formula & symmetry & case & theory & remark & result \\
\hline
stepped Rh(211) with one Rh atom at a depth of 2.2 Å replaced by Pt & - & - & rev-vdW-DF2 & - & height h of Pt above the top atoms of the bare surface -2.23 angstrom; deviation of the platinum atom from the regular lattice position 0.01 angstrom; r(Pt–nearest Rh) 2.64 angstrom; QTAIM charge of Pt -0.23 e; maximum atomic displacement d_max in the host 0.04 angstrom \\
clean TiN(100) & - & tetrakis(dimethylamido)hafnium adsorbed on a full inhibitor layer of acetylacetone (enol) (bound by Hacac → C5H7O2* + ½ H2; 3.4 per nm²), less one molecule per cell,, 1.78 nm² cell & rev-vdW-DF2//r2SCAN+rVV10 & not checked against measurements & ΔE_ads for the molecularly adsorbed state (negative = stable) -0.52 eV \\
reaction cyclo[CH(SiI3)CHCHCHCH]* → cyclo[CH(SiI2)CHCHCHCH]* + I* on Si-terminated hexagonal MoSi2(10-11) & - & - & RPBE//rev-vdW-DF2 & - & transition-state energy relative to the adsorbed reactant 0.66 eV; apparent activation barrier, referenced to the gas-phase reactant 0.57 eV \\
elemental ruthenium & P63/mmc, No. 194 & Cl interstitial, most stable site, Cl next to 6 Ru & r2SCAN & - & ħω_min of the three Cl normal modes (frozen host) 46 meV; second-lowest of the three local vibrational mode energies of Cl (host atoms fixed) 56 meV; highest Cl vibrational frequency ħω in the rigid-lattice approximation 56 meV \\